DFT results

According to harmonic transition-state theory on optB88-vdW//rev-vdW-DF2, the reaction Ir(cyclo[CCH2CH2CHCHCH2CH2CH])(Cp)* → Ir(Cp)* + cyclo[CCH2CH2CHCHCH2CH2CH]* on Ir(111) (remark: the same calculation in rev-vdW-DF2 missed its lab check on barriers; an adsorbate's ring lies on the surface, and has nearly left its metal; no saddle was found on the path) has a log10 of the forward rate constant in s⁻¹ at 200 °C of 0.5, a log10 of the forward rate constant in s⁻¹ at 300 °C of 3.0 and a log10 of the forward rate constant in s⁻¹ at 400 °C of 4.8.

According to harmonic transition-state theory on r2SCAN+rVV10//rev-vdW-DF2, the reaction RuCp(CO)2* → Ru(CO)2* + (Cp)* on Ru(10-11) (remark: the same calculation in rev-vdW-DF2 missed its lab check on barriers; a much lower path may exist; DFT didn't follow the whole path) has a log10 of the forward rate constant in s⁻¹ at 200 °C of -3.0, a log10 of the forward rate constant in s⁻¹ at 300 °C of -0.2, a log10 of the forward rate constant in s⁻¹ at 400 °C of 1.8 and a 300 °C reverse rate constant per site at unit coverages, log10(k/s⁻¹) of -6.2.

According to harmonic transition-state theory on r2SCAN+rVV10//rev-vdW-DF2, the reaction Rh(EtCp)(cod)* → Rh(cod)* + (EtCp)* on Rh(211) precovered with 7.3 CO per nm² (1.78 nm² cell, cod: 1,5-cyclooctadiene) (remark: the same calculation in rev-vdW-DF2 missed its lab check on clean surfaces' barriers; the slab's lower magnetic state isn't used; may be too fast, as any rise to the separated fragments isn't counted) has a log10 of the forward rate constant in s⁻¹ at 200 °C of 5.3, a log10 of the forward rate constant in s⁻¹ at 300 °C of 6.7, a log10 of the forward rate constant in s⁻¹ at 400 °C of 7.6 and a log10 of the probability of reaction per impinging gas molecule at 300 °C, provided the layer does not block it of 0.0.